Relaxed structures from a DFT study of Nb(CH3)3Cl2 adsorbed on Si-terminated NbSi2(10-12) precovered with 3.3 N(CH3)2 per nm²

They can include metastable forms and reference structures, such as a clean host or a free molecule. Learned potentials proposed many of the starting structures, and made any amorphous part.

A slab (C13Cl2H39N5Nb28Si60), relaxed in rev-vdW-DF2 with the first 45 atoms held:
147
Lattice="14.3393 0 0 -4.658 10.7008 0 0 0 30" pbc="T T F"
Si 10.837 1.617 6
Si 6.56 2.243 6.037
Si -0.275 5.184 6
Si 9.787 5.81 6.037
Si 2.952 8.751 6
Si -1.325 9.377 6.037
Si 13.782 0.504 6.487
Si 2.67 4.071 6.487
Si 5.897 7.638 6.487
Nb 8.364 0.541 6.881
Si 4.105 1.081 6.863
Nb 11.592 4.108 6.881
Si 7.332 4.648 6.863
Nb 0.479 7.674 6.881
Si 10.559 8.215 6.863
Nb 0.284 2.986 7.313
Nb 3.511 6.553 7.313
Nb 6.738 10.12 7.313
Nb 1.702 0.082 7.744
Nb 4.929 3.648 7.744
Nb 8.156 7.215 7.744
Si 9.119 3.031 7.763
Si -1.993 6.598 7.763
Si 1.234 10.165 7.763
Si 12.238 1.901 8.138
Si 1.126 5.468 8.138
Si 4.353 9.035 8.138
Si 6.803 2.023 8.588
Si 2.526 2.649 8.626
Si 10.03 5.59 8.588
Si 5.753 6.216 8.626
Si -1.082 9.157 8.588
Si 8.981 9.783 8.626
Si 9.748 0.911 9.076
Si -1.364 4.478 9.076
Si 1.863 8.045 9.076
Nb 4.331 0.947 9.47
Si 0.071 1.487 9.451
Nb 7.558 4.514 9.47
Si 3.298 5.054 9.451
Nb 10.785 8.081 9.47
Si 6.525 8.621 9.451
Nb 10.589 3.393 9.901
Nb -0.523 6.96 9.901
Nb 2.704 10.526 9.901
Nb 12.009 0.497 10.284
Si 5.11 3.442 10.346
Nb 0.896 4.068 10.307
Nb 4.127 7.626 10.3
Si -2.796 10.563 10.321
Si 8.34 6.999 10.369
Si 8.21 2.294 10.712
Si 11.439 5.854 10.738
Si 0.319 9.441 10.706
Si 4.953 10.249 11.13
Si 12.828 3.081 11.183
Si 1.715 6.617 11.175
Si 9.169 9.525 11.195
Si 2.691 2.414 11.258
Si 5.946 5.965 11.25
Si 8.984 4.859 11.701
Si -2.124 8.462 11.697
Si 5.681 1.345 11.754
Nb 0.284 1.387 11.988
Nb 3.502 4.938 12.021
Nb 6.754 8.57 11.955
Si 10.503 1.847 12.145
Si 2.599 8.957 12.103
Si -0.683 5.431 12.188
Nb 3.374 0.196 12.424
Nb 6.57 3.758 12.554
Nb 9.733 7.328 12.627
Nb 7.949 0.801 12.827
Si 12.258 0.255 12.864
Si 1.099 3.919 12.923
Nb 11.226 4.404 12.949
Si 4.313 7.304 12.886
Nb 0.127 7.938 12.888
Si -3.702 9.877 13.071
Si 4.136 2.72 13.185
Si 7.197 6.511 13.306
Si 1.085 10.247 13.438
Si 8.931 3.034 13.492
Si -2.23 6.811 13.489
Si 4.903 9.542 13.452
Si 12.964 2.469 13.781
Si 1.976 6.296 13.872
N 3.601 1.578 14.535
H 1.499 1.956 14.562
H 9.73 8.13 14.573
N -1.222 7.493 14.841
N 4.348 10.577 14.828
Nb 8.651 5.122 14.85
H -1.955 9.482 14.948
H 10.662 1.213 14.965
H 5.623 1.288 15.183
C 2.317 1.712 15.245
Cl 6.521 3.779 15.184
H 3.526 4.258 15.211
H 5.523 6.466 15.161
C 6.579 6.77 15.157
C 9.557 7.181 15.201
H 2.819 9.172 15.23
H 8.537 10.586 15.174
H -0.436 5.581 15.262
H 6.685 7.854 15.318
N 13.3 1.985 15.452
Cl 10.947 4.433 15.471
C 9.919 0.729 15.61
C 4.604 1.316 15.592
N 2.457 6.033 15.552
C -1.616 8.681 15.616
H 2.083 0.75 15.73
C -0.828 6.449 15.804
H 10.483 7.063 15.778
C 3.445 9.892 15.768
H 8.785 7.568 15.887
C 13.39 0.63 15.961
H 2.378 2.483 16.029
C 3.275 4.94 16.032
H 7.043 6.266 16.027
H 4.385 0.354 16.081
H 9.335 1.51 16.126
H -0.711 3.96 16.098
H -0.737 9.039 16.177
H 1.659 7.848 16.274
H -2.418 8.441 16.338
H 2.795 10.631 16.269
H 10.448 0.122 16.367
H 0.055 0.424 16.382
H 4.567 2.113 16.356
H -1.689 6.143 16.419
C -0.743 2.946 16.501
H 4.226 5.306 16.466
H -0.052 6.84 16.467
H 4.033 9.36 16.539
C 2.247 6.989 16.621
H 12.656 0.467 16.773
H 2.749 4.378 16.831
H 0.241 2.729 16.96
H 3.217 7.358 17.006
C 8.566 4.993 17.118
H 12.837 2.917 17.306
H 8.803 3.94 17.349
H 1.723 6.521 17.479
H 7.588 5.211 17.578
H 9.329 5.627 17.595

A slab (C13Cl2H39N5Nb28Si60), relaxed in rev-vdW-DF2 with the first 45 atoms held:
147
Lattice="14.3393 0 0 -4.658 10.7008 0 0 0 30" pbc="T T F"
Si 10.837 1.617 6
Si 6.56 2.243 6.037
Si -0.275 5.184 6
Si 9.787 5.81 6.037
Si 2.952 8.751 6
Si -1.325 9.377 6.037
Si 13.782 0.504 6.487
Si 2.67 4.071 6.487
Si 5.897 7.638 6.487
Nb 8.364 0.541 6.881
Si 4.105 1.081 6.863
Nb 11.592 4.108 6.881
Si 7.332 4.648 6.863
Nb 0.479 7.674 6.881
Si 10.559 8.215 6.863
Nb 0.284 2.986 7.313
Nb 3.511 6.553 7.313
Nb 6.738 10.12 7.313
Nb 1.702 0.082 7.744
Nb 4.929 3.648 7.744
Nb 8.156 7.215 7.744
Si 9.119 3.031 7.763
Si -1.993 6.598 7.763
Si 1.234 10.165 7.763
Si 12.238 1.901 8.138
Si 1.126 5.468 8.138
Si 4.353 9.035 8.138
Si 6.803 2.023 8.588
Si 2.526 2.649 8.626
Si 10.03 5.59 8.588
Si 5.753 6.216 8.626
Si -1.082 9.157 8.588
Si 8.981 9.783 8.626
Si 9.748 0.911 9.076
Si -1.364 4.478 9.076
Si 1.863 8.045 9.076
Nb 4.331 0.947 9.47
Si 0.071 1.487 9.451
Nb 7.558 4.514 9.47
Si 3.298 5.054 9.451
Nb 10.785 8.081 9.47
Si 6.525 8.621 9.451
Nb 10.589 3.393 9.901
Nb -0.523 6.96 9.901
Nb 2.704 10.526 9.901
Nb 12.006 0.496 10.282
Si 5.11 3.443 10.345
Nb 0.896 4.066 10.309
Nb 4.128 7.627 10.305
Si -2.795 10.561 10.318
Si 8.335 7 10.374
Si 8.21 2.296 10.71
Si 11.438 5.853 10.742
Si 0.319 9.447 10.696
Si 4.951 10.258 11.146
Si 12.823 3.072 11.183
Si 1.725 6.613 11.162
Si 9.16 9.522 11.194
Si 2.698 2.411 11.252
Si 5.95 5.967 11.252
Si 8.987 4.86 11.707
Si -2.12 8.453 11.697
Si 5.676 1.36 11.754
Nb 0.287 1.391 11.99
Nb 3.511 4.925 12.013
Nb 6.744 8.579 11.963
Si 10.504 1.85 12.148
Si 2.602 8.954 12.101
Si -0.688 5.426 12.175
Nb 3.378 0.195 12.413
Nb 6.57 3.759 12.557
Nb 9.74 7.33 12.634
Nb 7.947 0.813 12.825
Si 12.27 0.255 12.86
Si 1.105 3.897 12.919
Si 4.287 7.285 12.896
Nb 0.126 7.933 12.858
Nb 11.238 4.404 12.96
Si -3.689 9.876 13.05
Si 4.112 2.724 13.212
Si 7.2 6.518 13.302
Si 1.078 10.242 13.403
Si 8.935 3.038 13.513
Si -2.213 6.802 13.504
Si 4.841 9.518 13.48
Si 12.981 2.477 13.802
Si 1.893 6.179 13.797
N 3.618 1.532 14.537
H 1.52 1.927 14.649
H 9.71 8.161 14.556
N -1.165 7.476 14.835
N 4.321 10.604 14.847
H 10.736 1.113 14.922
Nb 8.651 5.143 14.85
H -1.946 9.44 14.933
H 5.661 1.296 15.128
H 8.802 10.577 15.097
Cl 6.509 3.792 15.186
H 5.547 6.369 15.164
C 6.58 6.741 15.152
C 9.541 7.216 15.194
C 2.343 1.566 15.275
H -0.409 5.551 15.263
H 6.631 7.828 15.316
H 2.623 9.423 15.366
N 13.282 1.958 15.473
Cl 10.96 4.522 15.479
N 2.441 5.843 15.453
H 2.094 0.546 15.606
C 9.962 0.717 15.589
C 4.654 1.287 15.565
H 1.51 3.983 15.626
H 3.631 7.559 15.603
C -1.566 8.662 15.606
C -0.663 6.478 15.793
H 10.463 7.117 15.781
C 3.345 10.103 15.834
C 13.456 0.592 15.933
H 8.759 7.607 15.865
H 4.48 0.313 16.047
H 7.073 6.265 16.024
H 9.444 1.563 16.073
H -0.68 9.053 16.133
H 2.435 2.194 16.174
C 2.043 4.711 16.247
C 3.096 6.853 16.25
H 7.458 0.26 16.265
H 4.612 2.075 16.338
H -0.978 3.912 16.266
H 0.24 6.871 16.284
H 10.445 0.103 16.371
H -2.339 8.411 16.356
H 0.071 0.479 16.483
H 12.645 0.299 16.628
C -0.957 2.872 16.599
H -1.429 6.257 16.557
H 2.928 4.223 16.704
H 3.866 9.578 16.657
H 3.835 6.382 16.926
H 2.39 7.434 16.884
H -0.01 2.701 17.147
H 1.365 5.002 17.078
C 8.563 5.016 17.12
H 12.552 2.726 17.317
H 8.828 3.97 17.348
H 7.58 5.208 17.58
H 9.309 5.669 17.599

A slab (C13Cl2H39N5Nb28Si60), relaxed in rev-vdW-DF2 with the first 45 atoms held:
147
Lattice="14.3393 0 0 -4.658 10.7008 0 0 0 30" pbc="T T F"
Si 10.837 1.617 6
Si 6.56 2.243 6.037
Si -0.275 5.184 6
Si 9.787 5.81 6.037
Si 2.952 8.751 6
Si -1.325 9.377 6.037
Si 13.782 0.504 6.487
Si 2.67 4.071 6.487
Si 5.897 7.638 6.487
Nb 8.364 0.541 6.881
Si 4.105 1.081 6.863
Nb 11.592 4.108 6.881
Si 7.332 4.648 6.863
Nb 0.479 7.674 6.881
Si 10.559 8.215 6.863
Nb 0.284 2.986 7.313
Nb 3.511 6.553 7.313
Nb 6.738 10.12 7.313
Nb 1.702 0.082 7.744
Nb 4.929 3.648 7.744
Nb 8.156 7.215 7.744
Si 9.119 3.031 7.763
Si -1.993 6.598 7.763
Si 1.234 10.165 7.763
Si 12.238 1.901 8.138
Si 1.126 5.468 8.138
Si 4.353 9.035 8.138
Si 6.803 2.023 8.588
Si 2.526 2.649 8.626
Si 10.03 5.59 8.588
Si 5.753 6.216 8.626
Si -1.082 9.157 8.588
Si 8.981 9.783 8.626
Si 9.748 0.911 9.076
Si -1.364 4.478 9.076
Si 1.863 8.045 9.076
Nb 4.331 0.947 9.47
Si 0.071 1.487 9.451
Nb 7.558 4.514 9.47
Si 3.298 5.054 9.451
Nb 10.785 8.081 9.47
Si 6.525 8.621 9.451
Nb 10.589 3.393 9.901
Nb -0.523 6.96 9.901
Nb 2.704 10.526 9.901
Nb 12.002 0.492 10.298
Si 5.091 3.441 10.307
Nb 0.888 4.065 10.297
Si 8.326 7.009 10.303
Nb 4.117 7.631 10.297
Si -2.796 10.551 10.298
Si 8.223 2.284 10.716
Si 11.448 5.852 10.711
Si 0.339 9.417 10.719
Si 12.834 3.046 11.146
Si 1.719 6.614 11.13
Si 4.939 10.182 11.139
Si 9.187 9.575 11.213
Si 2.701 2.447 11.271
Si 5.94 6.033 11.289
Si 8.955 4.882 11.74
Si -2.174 8.458 11.733
Si 5.715 1.321 11.763
Nb 0.323 1.366 12.019
Nb 3.557 4.965 11.991
Nb 6.787 8.534 11.985
Si 10.42 1.89 12.18
Si -0.691 5.455 12.183
Si 2.536 9.025 12.18
Nb 3.334 0.193 12.359
Nb 6.571 3.777 12.362
Nb 9.804 7.352 12.37
Si 12.26 0.256 12.918
Nb 7.964 0.823 12.899
Si 1.142 3.839 12.918
Nb 11.193 4.38 12.898
Si 4.374 7.423 12.925
Nb 0.073 7.956 12.899
Si -3.761 9.784 13.185
Si 4.089 2.748 13.288
Si 7.394 6.293 13.289
Si 12.944 2.626 13.524
Si 1.862 6.242 13.51
Si 5.116 9.821 13.523
Si 8.808 3.213 13.603
Si -2.294 6.755 13.575
Si 0.938 10.321 13.592
N 6.754 0.273 14.877
N 10.002 3.828 14.878
N -1.193 7.423 14.886
H 3.329 0.557 14.995
N 3.551 2.648 14.962
N 7.053 6.434 15.002
H 10.603 1.786 15.124
H 7.994 8.31 15.143
H 2.789 8.969 15.147
H 6.009 2.24 15.195
H 6.046 4.6 15.194
H -0.402 5.46 15.174
H 9.384 5.831 15.238
H -2.165 9.289 15.155
H 3.674 4.721 15.298
C 3.004 1.449 15.561
H 1.896 1.46 15.569
C 10.472 2.7 15.719
C 7.365 7.641 15.746
C 2.602 9.875 15.738
H 7.978 10.63 15.747
C 6.434 1.408 15.764
C 3.296 3.814 15.786
C 9.745 4.96 15.789
C 6.278 5.499 15.786
C -0.644 6.358 15.759
C -1.659 8.52 15.751
H -0.354 1.083 15.995
H 2.207 3.951 15.956
H 6.445 8.191 16.032
H 5.324 5.958 16.111
H 11.437 2.97 16.181
H 3.542 10.191 16.22
H 7.362 1.749 16.254
H 10.69 5.224 16.295
H 0.272 6.722 16.252
H -0.798 8.978 16.268
H 9.591 10.039 16.284
C 13.514 0.158 16.371
H 5.716 1.103 16.548
H 9.74 2.491 16.521
H -1.383 6.085 16.536
H -2.37 8.144 16.512
H 1.859 9.637 16.523
H 3.35 1.329 16.607
H 9.006 4.679 16.562
H 6.823 5.19 16.701
H 7.907 7.392 16.682
H 3.778 3.707 16.778
Cl 6.092 10.62 17.991
Nb 12.998 0.458 18.428
H -1.361 3.173 18.44
Cl 0.914 0.97 18.837
C 12.471 2.444 19.095
H 11.386 2.616 19.066
H 8.26 8.576 19.212
C 8.416 9.497 19.8
H 12.841 2.587 20.123
H 9.375 9.434 20.33
H 7.594 9.585 20.528

A slab (C13Cl2H39N5Nb28Si60), relaxed in rev-vdW-DF2 with the first 45 atoms held:
147
Lattice="14.3393 0 0 -4.658 10.7008 0 0 0 30" pbc="T T F"
Si 10.837 1.617 6
Si 6.56 2.243 6.037
Si -0.275 5.184 6
Si 9.787 5.81 6.037
Si 2.952 8.751 6
Si -1.325 9.377 6.037
Si 13.782 0.504 6.487
Si 2.67 4.071 6.487
Si 5.897 7.638 6.487
Nb 8.364 0.541 6.881
Si 4.105 1.081 6.863
Nb 11.592 4.108 6.881
Si 7.332 4.648 6.863
Nb 0.479 7.674 6.881
Si 10.559 8.215 6.863
Nb 0.284 2.986 7.313
Nb 3.511 6.553 7.313
Nb 6.738 10.12 7.313
Nb 1.702 0.082 7.744
Nb 4.929 3.648 7.744
Nb 8.156 7.215 7.744
Si 9.119 3.031 7.763
Si -1.993 6.598 7.763
Si 1.234 10.165 7.763
Si 12.238 1.901 8.138
Si 1.126 5.468 8.138
Si 4.353 9.035 8.138
Si 6.803 2.023 8.588
Si 2.526 2.649 8.626
Si 10.03 5.59 8.588
Si 5.754 6.216 8.626
Si -1.082 9.157 8.588
Si 8.981 9.783 8.626
Si 9.748 0.911 9.076
Si -1.364 4.478 9.076
Si 1.863 8.045 9.076
Nb 4.331 0.947 9.47
Si 0.071 1.487 9.451
Nb 7.558 4.514 9.47
Si 3.298 5.054 9.451
Nb 10.785 8.081 9.47
Si 6.526 8.621 9.451
Nb 10.59 3.393 9.901
Nb -0.523 6.96 9.901
Nb 2.704 10.526 9.901
Nb 12.009 0.51 10.308
Si 5.079 3.418 10.297
Nb 0.891 4.064 10.304
Si 8.323 7.012 10.311
Nb 4.118 7.632 10.293
Si -2.797 10.556 10.306
Si 8.229 2.285 10.712
Si 11.446 5.852 10.729
Si 0.335 9.423 10.713
Si 1.722 6.611 11.136
Si 4.937 10.171 11.126
Si 2.711 2.44 11.23
Si 12.833 3.069 11.199
Si 9.171 9.576 11.213
Si 5.924 6.025 11.282
Si 5.703 1.324 11.726
Si -2.17 8.456 11.72
Si 8.971 4.89 11.753
Nb 0.311 1.378 12.015
Nb 3.545 4.941 12.018
Nb 6.777 8.537 11.989
Si 10.411 1.895 12.195
Si -0.695 5.459 12.209
Si 2.538 9.027 12.196
Nb 6.557 3.765 12.348
Nb 3.329 0.222 12.389
Nb 9.799 7.361 12.388
Si 12.267 0.377 12.92
Nb 7.948 0.838 12.887
Si 1.13 3.849 12.93
Nb 11.222 4.369 12.912
Si 4.389 7.469 12.913
Nb 0.073 7.977 12.885
Si 4.135 2.665 13.177
Si -3.756 9.776 13.152
Si 7.351 6.302 13.268
Si 1.893 6.287 13.522
Si 5.249 10.008 13.515
Si 8.805 3.229 13.573
Si -2.29 6.779 13.607
Si 0.935 10.33 13.582
Si 13.103 2.7 13.851
N -1.179 7.587 14.849
N 6.709 0.306 14.876
N 9.925 3.847 14.891
N 6.837 6.254 14.945
H 6.333 4.216 15.008
H -2.084 9.512 15.025
H 2.896 9.065 15.146
H 10.525 1.816 15.177
H 5.717 2.16 15.159
H 9.347 5.877 15.178
H -0.031 0.375 15.284
H -0.305 5.696 15.252
H 7.376 8.258 15.287
N -0.779 2.333 15.513
C 6.138 5.149 15.563
H 5.039 5.304 15.578
C 6.237 1.395 15.748
C 6.776 7.457 15.743
C -1.643 8.732 15.657
C 2.628 9.949 15.741
H 1.197 1.571 15.78
C 10.256 2.698 15.769
C 9.64 5.002 15.763
C -0.583 6.612 15.785
H 5.735 7.833 15.85
C 0.133 1.272 15.897
H -1.525 4.16 16.227
H 0.323 7.044 16.242
H -0.779 9.169 16.188
H 3.535 10.333 16.236
H 7.098 1.861 16.259
H 10.555 5.251 16.329
H 9.389 2.444 16.409
H 11.099 2.954 16.421
H -2.395 8.406 16.4
H 5.537 1.008 16.513
C -0.819 3.375 16.521
H 8.839 4.761 16.488
H 1.895 9.648 16.514
H 6.481 5.001 16.607
H -1.304 6.365 16.588
H 0.178 3.844 16.668
H 9.265 8.981 16.696
H 7.164 7.258 16.762
H -0.039 1.001 16.954
Cl 6.74 10.572 17.138
H -1.135 2.958 17.496
C 9.364 8.731 17.763
H 9.485 7.642 17.879
H 10.263 9.225 18.174
H 5.184 8.39 18.36
Nb 7.689 9.421 18.944
C 5.888 8.252 19.192
H 6.138 7.185 19.295
H 12.177 1.427 19.494
C 12.565 0.563 20.048
H 5.414 8.587 20.131
H 13.637 0.71 20.261
Cl 8.597 8.293 20.783
H 12.034 0.468 21.008

A slab (C10H30N5Nb27Si60), relaxed in rev-vdW-DF2 with the first 45 atoms held:
132
Lattice="14.3393 0 0 -4.658 10.7008 0 0 0 30" pbc="T T F"
Si 10.837 1.617 6
Si 6.56 2.243 6.037
Si -0.275 5.184 6
Si 9.787 5.81 6.037
Si 2.952 8.751 6
Si -1.325 9.377 6.037
Si 13.782 0.504 6.487
Si 2.67 4.071 6.487
Si 5.897 7.638 6.487
Nb 8.364 0.541 6.881
Si 4.105 1.081 6.863
Nb 11.592 4.108 6.881
Si 7.332 4.648 6.863
Nb 0.479 7.674 6.881
Si 10.559 8.215 6.863
Nb 0.284 2.986 7.313
Nb 3.511 6.553 7.313
Nb 6.738 10.12 7.313
Nb 1.702 0.082 7.744
Nb 4.929 3.648 7.744
Nb 8.156 7.215 7.744
Si 9.119 3.031 7.763
Si -1.993 6.598 7.763
Si 1.234 10.165 7.763
Si 12.238 1.901 8.138
Si 1.126 5.468 8.138
Si 4.353 9.035 8.138
Si 6.803 2.023 8.588
Si 2.526 2.649 8.626
Si 10.03 5.59 8.588
Si 5.753 6.216 8.626
Si -1.082 9.157 8.588
Si 8.981 9.783 8.626
Si 9.748 0.911 9.076
Si -1.364 4.478 9.076
Si 1.863 8.045 9.076
Nb 4.331 0.947 9.47
Si 0.071 1.487 9.451
Nb 7.558 4.514 9.47
Si 3.298 5.054 9.451
Nb 10.785 8.081 9.47
Si 6.525 8.621 9.451
Nb 10.589 3.393 9.901
Nb -0.523 6.96 9.901
Nb 2.704 10.526 9.901
Nb 12.004 0.498 10.294
Si 5.098 3.433 10.316
Nb 0.905 4.064 10.3
Si 8.31 6.987 10.312
Nb 4.128 7.633 10.316
Si -2.8 10.562 10.338
Si 8.224 2.299 10.71
Si 11.442 5.867 10.698
Si 0.315 9.439 10.724
Si 12.84 3.082 11.179
Si 5.975 5.987 11.222
Si 1.713 6.623 11.188
Si 9.18 9.577 11.216
Si 4.973 10.255 11.151
Si 2.683 2.413 11.294
Si 5.686 1.325 11.746
Si 8.932 4.908 11.704
Si -2.145 8.473 11.73
Nb 0.272 1.393 12.033
Nb 3.523 4.954 12.027
Nb 6.776 8.507 12.03
Si 10.454 1.872 12.213
Si -0.704 5.448 12.18
Si 2.635 8.957 12.154
Nb 6.584 3.769 12.403
Nb 9.782 7.365 12.405
Nb 3.366 0.196 12.455
Nb 11.192 4.415 12.802
Si 12.269 0.265 12.885
Nb 7.954 0.867 12.881
Si 1.104 3.926 12.906
Si 4.425 7.282 12.929
Nb 0.126 7.924 12.916
Si 4.202 2.745 13.169
Si 7.41 6.202 13.213
Si -3.766 9.797 13.184
Si -2.32 6.774 13.533
Si 4.895 9.561 13.454
Si 1.082 10.249 13.461
Si 8.911 3.304 13.575
Si 12.865 2.617 13.792
Si 2.003 6.317 13.867
N 3.677 1.666 14.556
H 1.567 1.932 14.588
N -1.224 7.38 14.861
N 4.34 10.564 14.853
H 10.638 1.213 14.985
H -1.893 9.387 15.039
H 5.73 1.533 15.147
H 3.896 4.523 15.099
H -0.585 5.377 15.228
H 2.829 9.129 15.244
H 14.088 0.457 15.349
C 2.406 1.834 15.282
N 12.966 2.236 15.505
N 2.532 6.067 15.532
C 9.926 0.696 15.637
C 4.725 1.513 15.591
C -1.632 8.536 15.68
C -0.959 6.249 15.781
C 3.46 9.842 15.788
H 2.237 0.941 15.908
H 2.43 2.722 15.941
C 3.653 5.226 15.906
H 11.706 3.849 15.989
H 4.592 0.559 16.13
C 13.602 1.082 16.111
H 4.567 5.829 16.096
H 9.346 1.447 16.199
H 4.656 2.342 16.321
H -1.891 5.969 16.304
H 1.456 7.712 16.294
H -2.503 8.283 16.315
H -0.791 8.833 16.331
H 2.81 10.558 16.321
H 10.488 0.07 16.355
C 12.302 3.073 16.49
H -0.223 6.544 16.536
H 4.068 9.296 16.531
H 12.859 0.456 16.643
C 2.152 6.932 16.633
H 3.426 4.656 16.827
H 0.025 1.391 16.854
H 11.618 2.471 17.12
H 3.042 7.427 17.064
H -1.307 3.559 17.168
H 1.678 6.357 17.453
